crystal, symmetry, system, theory, "Ar LVM energy (lowest of 3 modes, fixed host) [meV]", energy quantum of the second-highest of the three localised argon vibrations with the host held fixed [meV], highest vibrational mode energy ħω of Ar (host atoms fixed) [meV]
Ir, Fm-3m, "Ar bound to a monovacancy, nearest neighbors of Ar: 12 Ir", r²SCAN, 24, 24, 24